DFT results

monoclinic K₃PuO₄(OH)₂·2H₂O (P2₁/c, monoclinic) | r2SCAN | elastic constant (C46): -2.0 GPa